Computed values

## AuNa2K3O2Te (P-4m2), biaxial ε_∥ = -1%, (001) plane
MACE-MPA-0 (machine-learned potential) results
volume: 27 Å³ per atom

## ScBa2O4 (I4/mmm)
DFT (PBEsol) results
volume: 16 Å³ per atom

## SnGe4SiN8 (I-4)
r2SCAN meta-GGA results
shear modulus (VRH average): 98.56 GPa
polycrystalline Young's modulus (Hill): 254.1 GPa
second-order elastic constant C11: 278.2 GPa
second-order elastic constant C12: 165.6 GPa
second-order elastic constant C13: 161.2 GPa

## InBiTeSe (R3m)
SevenNet-0 (machine-learned potential) results
remark: doubtful: it relaxed to a cell whose proportions differ from the given one's by over 8%; without LO-TO splitting
highest Γ-point phonon frequency: 123 cm-1

## NiLi4N2 (Immm)
HSE06 hybrid DFT results
remark: not the ground state
θ_D from the mean sound velocity: 504.2 K

## Zn2CdMgSe2S2 (Cm)
HSE06 hybrid DFT results
S-wave velocity of the polycrystalline material: 2.297 km/s
θ_D from the mean sound velocity: 267.3 K

## CoFe14Mn (Cmmm), uniaxial [100] strain of +1%
DFT (PBEsol) results
magnetic moment per atom: 2.1 μB/atom

## Mo2V2SeTe7 (P3m1), in the W2Mo2SeTe7 lattice
DFT-LDA results
electronic density of states near the Fermi level (within about 0.4 eV): 0.493 states/eV per atom
electron spin polarization in an energy window around E_F: -4.77 %
maximum local spin moment: 0.676 μ_B